Computed values

According to r²SCAN, the (213̄0) surface of hexagonal cadmium telluride has an E_surf of 0.24 J/m².
At the r²SCAN+rVV10 level, the (1 0 0) surface of indium antimonide-I shows an E_surf of 0.67 J/m².
At the r²SCAN+rVV10 level, the (110) surface of MgCdSn2P4 (I-4) shows an E_surf of 0.87 J/m².
According to r²SCAN+rVV10, the (310) surface of cubic BaPbO3 (Pm-3m) has an E_surf of 1.16 J/m².
According to r²SCAN, the (1 0 1) surface of CaNi₄Ga₈ (#139) (no spin) has an E_surf of 1.20 J/m².
At the r²SCAN+rVV10 level, the (1 0 3) surface of cadmium indium selenide (#121) shows an E_surf of 0.55 J/m².
According to r²SCAN, the (101) surface of Lu17MnAl6O36 (P1) (remark: may be polar) has an E_surf of 1.78 J/m².
At the r²SCAN level, the (011̄1) surface of CaMg₇Zn₄O₁₂ (#156) shows an E_surf of 0.90 J/m².